crystal & symmetry & case & functional & nearest N–B separation [Å] & N offset from the nearest ideal B position [Å] & nitrogen hopping distance [Å] \\
\hline
B2 Ti1 & P6/mmm & interstitial nitrogen diffusion, at the energy maximum along the (001) in-plane migration path, N 1-fold coordinated by B & r²SCAN & 1.43 & 1.17 & 0.51 \\